DFT results

With r2SCAN shifted to the HSE06 gap, we obtain for LaCuF5 (space group C2/c) a refractive index at 589 nm (along b) of 1.45, a refractive index at 589 nm (perpendicular to the bc plane) of 1.49 and a refractive index at 589 nm (along c) of 1.50.
With r2SCAN shifted to the HSE06 gap, we obtain for CsTl(SO4)2 (space group R-3, no. 148) a refractive index at 589 nm (across c) of 1.70 and a refractive index at 589 nm (along c) of 1.73.